DFT results

| Compound | Case | Functional | Remark | Result |
|---|---|---|---|---|
| fluorinated rutile TiO2(110), with 5.2 terminal F and 5.2 bridging F per nm² | surface Ti atom (bonded to 4 O and 2 F, and to O of the adsorbate; 1.5 Å below the adsorbate-free surface's top heavy atom) beside intact adsorbed MeOH, coverage 0.87 per nm² | HSE06 ΔSCF on r²SCAN+rVV10 geometries | its lab check passed, but had no case like this; one of several forms of this termination; the surface is metastable, as it has a lower form; less sure, as electrons probably drifted into a level that the hole pulls down; less sure for a transition metal in a compound | core-level Ti 2p3/2 binding-energy shift (relative to the substrate's own line) 0.80 eV |
| bare TiSi2 (001) substrate (C54 phase) | surface Ti atom (bonded to 8 Si, and to Cl of the adsorbate; 0.1 Å above the adsorbate-free surface's top heavy atom; one of 2 alike) beside intact adsorbed MoOCl4, coverage = 0.64/nm2 | PBEsol ΔSCF on r²SCAN+rVV10 geometries | its lab check passed, but had no case like this; the thin slab distorts; the surface is metastable, as it has a lower form; partly dissociated, with a bond stretched by over 18%; at best metastable, as a reacted form is lower | core-level Ti 2p3/2 binding-energy shift (relative to the substrate's own line) 0.61 eV |
| clean (100)-oriented TiN surface | Ti atom (bonded to 4 Br, and to N of the surface) of intact adsorbed TiBr4, coverage = 0.86/nm2 | RPBE ΔSCF on r²SCAN+rVV10 geometries | not checked against measurements; less sure for a transition metal in a compound | core-level Ti 2p3/2 binding-energy shift (relative to Ti bonded to 4 Br in gaseous TiBr4, after adding the adsorbate-free surface's work function) -6.40 eV |
| half-monolayer (2×1) phase of O in triply coordinated sites on Mo(110) | Ti atom (bonded to 4 N, and to 2 O of the surface) of intact adsorbed Ti(NMe2)4, coverage = 0.89/nm2 | PBEsol ΔSCF on r²SCAN+rVV10 geometries | not checked against measurements; at best metastable, as a reacted form is lower; less sure for a transition metal in a compound | core-level Ti 2p3/2 binding-energy shift (relative to Ti bonded to 4 N in gaseous Ti(NMe2)4, after adding the adsorbate-free surface's work function) 0.20 eV |